Relaxed structures from a DFT study of N on As's site at the B core of the 30° Shockley partial in BAs (F-43m)

They can include metastable forms and reference structures, such as a clean host or a free molecule. Learned potentials proposed many of the starting structures, and made any amorphous part.

The defect in the dipole's cell (As287B288N, charge +2), relaxed in r2SCAN:
576
Lattice="18.0959 -16.6167 0.8433 17.1672 16.6167 -0.6945 0 0 13.5337" pbc="T T T"
As 10.553 7.954 -0.268
B 12.528 8.639 -0.171
B 24.283 8.581 -0.184
B 14.579 3.106 -0.057
As 14.53 5.18 -0.116
As 20.435 5.175 -0.077
B 16.488 5.865 -0.094
B 22.397 5.87 -0.111
As 16.467 7.939 -0.108
As 22.333 7.925 -0.141
B 18.424 8.621 -0.104
As 12.544 10.727 -0.15
As 18.427 10.695 -0.081
B 14.521 11.401 -0.091
B 20.38 11.377 -0.1
As 18.514 2.416 -0.019
B 20.454 3.107 -0.043
As 14.57 13.478 -0.019
As 20.404 13.45 -0.044
B 16.544 14.168 0.001
As 16.665 -0.35 0.09
B 12.799 0.333 0.079
B 18.597 0.342 0.069
B 22.659 -2.404 0.225
As 10.905 -0.388 0.153
B 10.94 -2.475 0.258
As 24.711 -5.849 0.38
B 9.055 -5.31 0.404
As 9.052 -3.288 0.397
As 26.685 -3.008 0.421
As 7.104 -5.971 0.514
B 26.682 -5.124 0.472
B 5.177 -2.48 0.605
As 5.227 -0.376 0.738
B 28.696 -2.351 0.771
B 3.343 0.351 0.824
As 34.773 -0.354 0.969
B 32.854 0.355 1.019
As 3.546 2.435 1.008
B 5.55 3.112 1.082
As 28.834 -0.257 1.156
As 5.593 5.192 1.158
B 29.113 3.189 1.286
B 7.579 5.858 1.321
As 29.063 5.226 1.356
B 9.566 8.666 1.39
As 9.648 2.366 1.499
As 27.164 2.611 1.511
As 11.564 5.173 1.494
As 13.516 7.949 1.537
As 25.276 7.894 1.508
As 21.442 2.421 1.648
B 11.608 3.093 1.565
B 23.365 3.127 1.587
As 17.476 5.176 1.607
As 23.393 5.181 1.595
B 13.53 5.868 1.556
B 19.426 5.861 1.599
As 19.401 7.931 1.584
B 15.483 8.63 1.578
B 21.35 8.614 1.556
As 15.494 10.709 1.603
As 21.345 10.678 1.573
B 17.457 11.392 1.619
As 8.094 -0.566 1.745
B 21.539 0.353 1.73
As 15.576 2.414 1.661
B 17.522 3.103 1.659
B 25.423 5.794 1.745
As 17.498 13.468 1.684
B 19.456 14.16 1.672
B 17.746 -13.474 1.844
As 13.747 -0.361 1.805
As 19.604 -0.347 1.763
As 25.401 -0.27 1.752
B 9.904 0.313 1.81
B 15.678 0.34 1.772
As 15.789 -14.17 1.858
As 17.791 -11.4 1.912
B 19.755 -10.712 1.926
As 15.846 -5.88 1.937
B 17.796 -5.187 1.926
As 17.753 -3.113 1.876
B 13.838 -2.436 1.889
B 19.7 -2.419 1.872
B 13.867 -10.7 1.984
As 13.907 -8.643 1.983
As 19.778 -8.634 1.952
B 15.857 -7.95 1.951
B 21.744 -7.947 1.994
As 21.74 -5.865 1.976
B 11.943 -5.217 1.993
B 23.704 -5.165 2.038
As 11.913 -3.147 1.952
As 23.673 -3.081 1.966
B 25.625 -2.338 2.023
As 25.694 -8.657 2.139
B 10.022 -7.981 2.085
As 10.015 -5.936 2.087
B 8.07 -2.572 2.078
As 27.676 -5.848 2.206
B 6.123 -5.263 2.212
As 6.131 -3.208 2.247
B 27.137 0.651 2.186
B 29.66 -5.181 2.372
As 29.698 -3.093 2.449
B 6.346 0.315 2.409
B 31.703 -2.433 2.52
As 2.385 -0.361 2.498
B 0.465 0.35 2.548
As 31.894 -0.348 2.693
B 30.015 0.366 2.778
As 6.554 2.385 2.768
As 30.074 2.464 2.93
B 8.577 3.029 3.094
B 26.24 3.621 3.14
As 8.577 5.14 3.057
N 26.218 5.27 3.125
B 27.841 5.813 3.059
As 10.553 7.956 3.115
B 10.554 5.856 3.151
B 22.347 5.863 3.242
As 22.329 7.929 3.232
B 12.526 8.642 3.213
B 24.276 8.625 3.169
As 12.54 10.732 3.234
As 12.619 2.404 3.306
As 24.367 2.535 3.275
B 14.574 3.103 3.329
B 20.453 3.105 3.335
As 14.526 5.179 3.268
As 20.408 5.174 3.288
B 16.485 5.864 3.289
As 16.466 7.94 3.274
B 18.423 8.623 3.278
As 18.429 10.697 3.3
B 14.517 11.403 3.296
B 20.384 11.381 3.281
As 20.418 13.456 3.335
B 18.614 0.34 3.447
B 24.387 0.414 3.391
As 18.516 2.413 3.362
As 14.562 13.481 3.37
B 16.536 14.169 3.39
As 18.701 -14.175 3.527
B 20.676 -13.477 3.549
As 16.679 -0.354 3.468
As 22.495 -0.308 3.459
B 12.741 0.333 3.483
B 14.842 -13.462 3.573
As 14.864 -11.394 3.633
As 20.73 -11.403 3.619
B 16.819 -10.706 3.611
As 16.839 -8.634 3.636
B 18.796 -7.945 3.64
As 18.786 -5.87 3.626
B 14.857 -5.208 3.628
B 20.744 -5.178 3.648
As 14.82 -3.131 3.582
As 20.702 -3.101 3.59
B 10.926 -2.46 3.644
B 16.759 -2.43 3.555
B 22.654 -2.387 3.612
As 10.808 -0.393 3.557
B 22.708 -10.722 3.68
As 10.941 -8.711 3.75
As 22.733 -8.636 3.702
B 12.911 -8 3.683
As 12.91 -5.917 3.673
B 24.707 -7.948 3.798
As 24.714 -5.849 3.762
B 9.029 -5.24 3.79
As 9.014 -3.173 3.788
As 26.701 -3.02 3.796
As 7.092 -5.938 3.881
B 26.688 -5.13 3.851
B 5.207 -2.484 3.985
B 27.206 0.645 3.995
B 28.723 -2.366 4.132
As 5.343 -0.394 4.097
B 3.414 0.341 4.179
As 34.747 -0.353 4.376
As 28.962 -0.28 4.416
B 32.821 0.355 4.429
As 3.559 2.429 4.383
B 5.557 3.105 4.454
As 5.598 5.189 4.536
B 25.418 5.799 4.568
As 27.193 2.605 4.694
B 29.135 3.197 4.654
As 29.064 5.231 4.674
B 7.582 5.856 4.702
As 25.276 7.893 4.792
B 9.565 8.666 4.774
As 9.621 2.356 4.889
As 11.558 5.168 4.879
As 23.388 5.184 4.876
B 13.527 5.864 4.94
As 13.515 7.946 4.919
B 21.348 8.612 4.933
As 25.53 -0.253 5.015
As 15.579 2.414 5.042
As 21.434 2.423 5.035
B 11.595 3.083 4.95
B 17.524 3.104 5.04
B 23.356 3.131 4.965
As 17.475 5.176 4.99
B 19.424 5.861 4.976
As 19.4 7.93 4.965
B 15.483 8.628 4.961
As 15.496 10.706 4.985
As 21.341 10.675 4.956
B 17.46 11.39 5.001
B 15.689 0.341 5.141
B 21.517 0.353 5.137
As 17.503 13.467 5.063
B 19.463 14.159 5.05
As 15.781 -14.17 5.248
B 17.74 -13.473 5.233
As 13.764 -0.361 5.168
As 19.592 -0.347 5.163
B 9.797 0.301 5.248
As 17.788 -11.399 5.294
B 13.865 -10.695 5.313
B 19.753 -10.71 5.31
As 19.778 -8.632 5.336
B 15.858 -7.949 5.33
As 15.846 -5.88 5.32
B 17.794 -5.187 5.309
As 11.917 -3.148 5.326
As 17.751 -3.114 5.26
As 23.687 -3.069 5.343
B 13.841 -2.435 5.265
B 19.696 -2.42 5.259
As 13.908 -8.64 5.359
B 10.023 -7.982 5.446
B 21.745 -7.944 5.378
As 10.017 -5.937 5.447
As 21.744 -5.861 5.358
B 11.945 -5.218 5.369
B 23.711 -5.158 5.418
B 25.651 -2.326 5.382
As 25.695 -8.659 5.522
B 8.044 -2.566 5.545
As 27.674 -5.847 5.592
B 6.117 -5.269 5.596
As 6.117 -3.217 5.648
B 29.655 -5.178 5.759
As 29.689 -3.088 5.84
B 6.233 0.333 5.85
B 31.687 -2.429 5.911
As 8.034 -0.561 5.91
As 2.415 -0.362 5.859
B 0.495 0.351 5.912
As 31.801 -0.337 6.106
B 29.848 0.39 6.2
As 6.528 2.397 6.163
As 30.028 2.467 6.324
As 8.572 5.142 6.444
As 26.257 5.189 6.431
B 28.176 5.902 6.421
B 8.566 3.035 6.482
B 26.278 3.122 6.508
B 10.552 5.855 6.535
As 10.553 7.954 6.498
B 24.281 8.582 6.523
As 24.352 2.446 6.648
B 22.388 5.871 6.601
As 22.332 7.926 6.607
B 12.528 8.639 6.595
As 12.544 10.726 6.614
B 24.512 0.388 6.739
As 12.629 2.405 6.685
As 18.513 2.416 6.746
B 14.579 3.106 6.71
B 20.451 3.108 6.717
As 14.529 5.181 6.652
As 20.428 5.176 6.655
B 16.487 5.865 6.673
As 16.467 7.939 6.658
B 18.424 8.621 6.661
As 18.427 10.695 6.685
B 14.521 11.4 6.675
B 20.38 11.377 6.665
As 14.571 13.477 6.746
As 20.403 13.45 6.722
As 22.56 -0.333 6.819
B 12.799 0.333 6.845
B 18.597 0.342 6.834
B 16.545 14.167 6.768
As 18.711 -14.175 6.905
B 20.683 -13.48 6.926
B 16.759 -2.424 6.939
As 10.905 -0.388 6.919
As 16.665 -0.35 6.855
B 14.817 -13.472 6.96
As 14.838 -11.4 7.003
As 20.733 -11.404 6.999
B 16.804 -10.711 6.986
As 16.834 -8.637 7.017
B 18.793 -7.948 7.022
As 18.785 -5.872 7.009
B 14.864 -5.193 7.012
B 20.743 -5.182 7.03
As 14.822 -3.121 6.965
As 20.703 -3.105 6.97
B 10.94 -2.475 7.023
B 22.658 -2.404 6.991
B 22.71 -10.726 7.061
As 10.996 -8.656 7.126
As 22.733 -8.639 7.084
B 12.938 -7.957 7.065
As 12.924 -5.892 7.056
As 24.711 -5.85 7.146
B 24.706 -7.949 7.18
As 7.104 -5.971 7.243
B 9.055 -5.31 7.164
B 26.682 -5.126 7.237
As 9.052 -3.287 7.162
As 26.689 -3.012 7.186
B 5.177 -2.48 7.371
B 28.707 -2.371 7.538
As 5.227 -0.376 7.506
B 3.342 0.351 7.591
As 34.773 -0.354 7.734
B 32.854 0.355 7.783
As 3.545 2.435 7.775
B 5.55 3.111 7.849
As 28.852 -0.294 7.923
As 5.592 5.191 7.925
B 29.115 3.184 8.064
As 29.136 5.232 8.095
B 7.578 5.857 8.088
As 27.184 2.52 8.25
B 25.259 5.907 8.176
As 25.246 7.947 8.209
B 9.565 8.664 8.156
As 9.647 2.365 8.266
B 11.608 3.092 8.332
B 23.367 3.126 8.345
As 11.565 5.173 8.262
As 23.334 5.191 8.298
B 13.532 5.868 8.324
As 13.517 7.949 8.304
As 19.405 7.93 8.347
B 15.484 8.63 8.346
B 21.355 8.611 8.315
As 21.348 10.674 8.335
As 15.577 2.415 8.428
As 21.44 2.422 8.41
B 17.525 3.104 8.426
As 17.483 5.176 8.37
B 19.439 5.862 8.356
As 15.495 10.708 8.371
B 17.459 11.391 8.387
B 19.457 14.158 8.44
As 8.094 -0.568 8.512
As 19.602 -0.347 8.529
As 25.398 -0.293 8.517
B 15.68 0.342 8.538
B 21.536 0.35 8.496
As 17.499 13.467 8.451
As 15.79 -14.17 8.623
B 17.745 -13.474 8.61
As 17.753 -3.112 8.641
B 19.699 -2.421 8.638
As 13.748 -0.36 8.571
B 9.904 0.312 8.577
As 17.785 -11.401 8.671
B 13.908 -10.701 8.726
B 19.751 -10.713 8.689
As 13.917 -8.637 8.745
As 19.776 -8.636 8.718
B 15.863 -7.947 8.714
As 15.85 -5.876 8.703
As 21.737 -5.87 8.742
B 17.798 -5.186 8.692
As 11.913 -3.145 8.718
As 23.668 -3.091 8.732
B 13.84 -2.433 8.655
B 10.027 -7.986 8.843
B 21.742 -7.95 8.76
B 11.947 -5.213 8.759
B 23.701 -5.172 8.804
B 8.071 -2.575 8.844
B 25.62 -2.356 8.788
As 25.694 -8.659 8.906
As 10.017 -5.936 8.851
B 27.167 0.569 8.941
As 27.677 -5.851 8.973
B 6.128 -5.279 8.968
As 6.135 -3.218 9.009
B 29.663 -5.191 9.139
As 29.706 -3.109 9.216
B 6.346 0.313 9.176
B 31.708 -2.439 9.287
As 2.385 -0.363 9.265
B 0.464 0.35 9.314
As 31.903 -0.353 9.46
B 30.024 0.35 9.546
As 6.553 2.384 9.535
As 30.081 2.452 9.698
As 8.577 5.14 9.824
B 28.171 5.918 9.804
B 8.576 3.029 9.861
B 26.214 3.28 9.905
As 26.214 5.282 9.897
B 10.553 5.855 9.918
As 10.553 7.955 9.883
B 24.274 8.614 9.937
As 24.33 2.456 10.043
As 14.532 5.179 10.036
B 22.359 5.869 10.01
As 16.47 7.939 10.042
As 22.329 7.93 9.999
B 12.527 8.64 9.982
B 18.429 8.62 10.046
As 12.542 10.729 10.004
B 20.39 11.377 10.048
As 12.62 2.404 10.073
As 18.519 2.415 10.129
B 14.576 3.104 10.096
B 20.458 3.106 10.102
As 20.416 5.176 10.054
B 16.496 5.864 10.058
As 18.433 10.695 10.068
B 14.519 11.401 10.064
As 14.564 13.479 10.138
As 20.42 13.452 10.102
As 16.682 -0.349 10.235
As 22.479 -0.337 10.225
B 18.617 0.342 10.214
B 24.364 0.368 10.157
B 16.538 14.167 10.158
As 18.7 -14.175 10.293
B 14.847 -13.465 10.34
B 20.675 -13.479 10.316
As 14.828 -3.12 10.348
B 16.765 -2.423 10.322
As 10.809 -0.394 10.324
B 12.742 0.333 10.25
As 14.877 -11.396 10.399
As 20.725 -11.404 10.386
B 16.825 -10.708 10.378
B 22.704 -10.723 10.447
As 16.84 -8.635 10.403
B 12.944 -7.953 10.449
B 18.795 -7.948 10.406
As 12.931 -5.89 10.44
As 18.784 -5.873 10.393
B 14.87 -5.191 10.395
B 20.739 -5.185 10.415
As 20.695 -3.111 10.356
B 10.927 -2.461 10.411
B 22.643 -2.407 10.378
As 11.004 -8.654 10.514
As 22.73 -8.638 10.469
As 24.712 -5.853 10.529
B 24.705 -7.951 10.565
As 7.095 -5.946 10.647
B 9.031 -5.245 10.557
B 26.688 -5.135 10.618
As 9.015 -3.176 10.555
As 26.702 -3.029 10.564
B 5.211 -2.495 10.752
B 27.228 0.565 10.768
B 28.735 -2.389 10.899
As 5.344 -0.401 10.864
B 3.415 0.338 10.946
As 34.749 -0.354 11.144
As 3.559 2.427 11.149
As 28.987 -0.318 11.185
B 32.824 0.354 11.198
B 5.556 3.105 11.221
As 5.596 5.189 11.303
B 29.135 3.192 11.41
As 27.215 2.512 11.488
As 29.143 5.236 11.467
B 7.581 5.855 11.469
B 9.564 8.666 11.542
As 11.559 5.167 11.646
As 25.246 7.949 11.626
As 9.621 2.356 11.656
B 11.595 3.083 11.717
B 23.362 3.127 11.741
As 23.334 5.192 11.705
B 13.529 5.864 11.707
B 25.258 5.909 11.656
As 13.517 7.946 11.687
As 19.406 7.928 11.736
B 15.485 8.627 11.728
B 21.354 8.608 11.708
As 21.345 10.671 11.727
As 25.525 -0.279 11.778
As 15.581 2.416 11.809
As 21.436 2.421 11.805
B 17.528 3.104 11.809
As 17.487 5.176 11.762
B 19.443 5.86 11.755
As 15.497 10.705 11.752
B 17.462 11.389 11.768
As 17.505 13.466 11.83
B 19.464 14.158 11.817
As 13.766 -0.359 11.936
As 19.591 -0.348 11.932
B 15.691 0.342 11.909
B 21.517 0.348 11.905
As 15.784 -14.171 12.017
B 17.742 -13.474 12.001
As 17.751 -3.113 12.028
B 13.843 -2.433 12.033
B 19.696 -2.421 12.026
B 9.797 0.299 12.015
As 17.785 -11.4 12.066
B 13.913 -10.697 12.107
B 19.751 -10.711 12.08
As 13.919 -8.635 12.131
As 19.776 -8.634 12.104
B 15.864 -7.946 12.1
B 21.743 -7.947 12.145
As 15.85 -5.876 12.089
As 21.741 -5.865 12.126
B 11.949 -5.215 12.137
B 17.797 -5.186 12.077
As 11.917 -3.146 12.094
As 23.681 -3.079 12.11
B 10.027 -7.988 12.221
As 10.018 -5.938 12.217
B 23.707 -5.165 12.185
B 25.645 -2.342 12.151
As 25.694 -8.659 12.289
B 8.045 -2.569 12.313
As 27.673 -5.848 12.361
B 6.124 -5.285 12.375
As 6.121 -3.227 12.42
B 29.655 -5.181 12.531
As 29.69 -3.092 12.614
As 2.415 -0.363 12.626
B 6.233 0.331 12.616
B 31.687 -2.43 12.679
As 8.035 -0.563 12.677
B 0.496 0.351 12.68
As 31.805 -0.338 12.877
As 6.528 2.396 12.929
B 29.854 0.389 12.967
As 30.031 2.468 13.086
B 8.566 3.034 13.249
As 8.572 5.142 13.21
B 28.175 5.901 13.184
B 26.277 3.124 13.276
As 26.257 5.191 13.347
B 10.552 5.855 13.302
As 24.355 2.444 13.422
B 24.515 0.386 13.505
As 12.629 2.404 13.452
As 22.561 -0.334 13.586
As 18.712 -14.175 13.673
B 14.82 -13.471 13.728
B 20.684 -13.48 13.694
As 14.822 -3.121 13.734
As 20.703 -3.105 13.738
B 16.759 -2.424 13.707
As 14.844 -11.4 13.796
As 20.733 -11.404 13.767
B 16.808 -10.711 13.77
B 22.71 -10.725 13.829
As 16.835 -8.637 13.789
B 12.937 -7.958 13.834
B 18.793 -7.948 13.792
As 12.924 -5.892 13.825
As 18.785 -5.872 13.777
B 14.864 -5.193 13.78
B 20.743 -5.181 13.798
As 10.996 -8.657 13.901
As 22.733 -8.638 13.851
B 24.706 -7.949 13.948
